compound & symmetry & system & functional & remark & result \\
\hline
fergusonite LuNbO4 & C2/c & Ca substituting for Lu, 1 in 4 & DFT (LDA) & - & calculated widest gap near the Fermi level 3.767 eV; calculated gap between filled and empty levels 0.000 eV \\
α-ThCl$_4$(101) surface & - & 11.5-Å-thick slab & DFT-PBEsol & - & calculated band gap 3.90 eV \\
LaAg$_2$Zn & R$\bar{3}$m, no. 166 & - & optPBE-vdW & doubtful: it includes the strain energy of another functional's geometry & energy of formation -0.25 eV/atom \\
Sn6Ge3Si & Cm & neutral Sn vacancy (site 3 of 6), 30-atom cell & HSEsol & - & density of states within about 0.4 eV of the Fermi level 0.217 states/eV per atom \\
Rh$_3$BSn(100) surface & P4/mbm, no. 127 & 11.4-Å-thick slab & hybrid DFT (HSE06) & - & calculated band gap 0.00 eV \\
Sc$_2$Ru$_3$Al(100) surface & Cmmm, no. 65 & 4.3-Å-thick slab & rev-vdW-DF2 & doubtful: it includes the strain energy of another functional's geometry & surface energy 2.21 J/m2 \\
LaCuO$_3$ & R$\bar{3}$c, no. 167 & $\mathrm{Mg_{La}}$ center, 1 of 8 replaced & DFT-PBEsol & - & density of states within about 0.4 eV of the Fermi level 0.269 states/eV per atom \\
Pd$_{25}$Ge$_9$ & P$\bar{3}$, no. 147 & $\mathrm{Al_{Ge}}$ center (8-fold site), 1 of 9 replaced & DFT-PBEsol & - & density of states within about 0.4 eV of the Fermi level 0.444 states/eV per atom \\
ordered AlAs$_{0.5}$Sb$_{0.5}$ & R$\bar{3}$m, no. 166 & - & DFT-PBEsol & without LO-TO splitting & top optical phonon 296 cm-1 \\
Ca$_4$PtAu(001) surface & C2/c, no. 15 & 8.2-Å-thick slab & WC & - & density of states within about 0.2 eV of the Fermi level 0.538 states/eV per atom \\
Ba$_2$IrO$_4$ & I4/mmm, no. 139 & $\mathrm{Cs_{Ba}}$ center, with 10% cesium & hybrid DFT (HSE06) & - & density of states within about 0.4 eV of the Fermi level 0.349 states/eV per atom \\
CaAu$_4$Ag$_2$(101) surface & I4/mmm, no. 139 & 4.3-Å-thick slab & DFT (r2SCAN) & - & surface energy 1.00 J/m2 \\